Simulation summary

According to r²SCAN on HSE06 geometries, Hg at the Mg position (HgMg) in periclase (magnesia) (charge -1, spin 1/2, about Oh symmetry, nucleus: Mg with 6 O at 2.08 to 2.10 Å, 5.95 Å from the atom with the most spin, mean of 12 alike) has a ²⁵Mg quadrupolar coupling constant CQ of -0.82 MHz and a spin density integrated over the atom's Voronoi cell of 0.001 electrons.